Calculated properties

According to RPBE, diffusion of the pair of substitutional Zn and a vacancy on Si sites along the (131) twin boundary in C54 TiSi2 (with a the shortest axis and c the longest) (remark: not checked against measurements) has an E_segr vs the same defect in bulk TiSi2 (<0 = bound) of -1.47 eV.